{"compound": "clean TiN(100)", "system": "reaction MoO2Cl2 → MoO2Cl* + Cl* at a full inhibitor layer of butylphosphonic acid (bound by BuPO3H2 → PC4H10O3* + ½ H2; 5.6 per nm²), less one molecule per cell,, 1.78 nm² cell", "method": "r2SCAN+rVV10", "reacting Mo–Cl bond distance at the saddle point [Å]": 3.36, "reacting Cl–Ti bond distance at the saddle point [Å]": 2.48}
{"compound": "bare C54-TiSi2(001)", "system": "reaction MoO2Cl2 → MoO2Cl* + Cl* at a full inhibitor layer of ethanol (bound by EtOH → C2H5O* + H*; 5.1 per nm²), less one molecule per cell,, 1.57 nm² cell", "method": "r2SCAN+rVV10", "remark": "an unconfirmed saddle; other bonds change too; the inhibitors move aside, over an unknown barrier; the slab has a lower form", "reacting Mo–Cl bond distance at the saddle point [Å]": 2.88, "reacting Mo–Si bond distance at the saddle point [Å]": 2.49, "reacting Cl–Si bond distance at the saddle point [Å]": 2.51}
{"compound": "pristine Mo(110)", "system": "reaction MoCl5 → MoCl4* + Cl* at a full inhibitor layer of diethyl disulfide (bound by Et2S2 → 2 C2H5S*; 2.6 per nm²), less one molecule per cell,, 1.54 nm² cell", "method": "r2SCAN+rVV10", "remark": "an unconfirmed saddle; the inhibitors move aside, over an unknown barrier", "shorter reacting Mo-Cl distance at the transition state [Å]": 3.19, "longer of the two reacting Mo-Cl distances at the TS [Å]": 3.39, "reacting Mo···Mo separation at the saddle point [Å]": 3.09}
{"compound": "pristine Ru(0001)", "system": "reaction MoCl5 → MoCl4* + Cl* at a full inhibitor layer of ethanol (bound by EtOH → C2H5O* + ½ H2; 5.7 per nm²), less one molecule per cell,, 1.57 nm² cell", "method": "r2SCAN+rVV10", "remark": "an unconfirmed saddle; the inhibitors move aside, over an unknown barrier", "reacting Mo–Cl bond distance at the saddle point [Å]": 3.13, "reacting Cl–Ru bond distance at the saddle point [Å]": 2.41}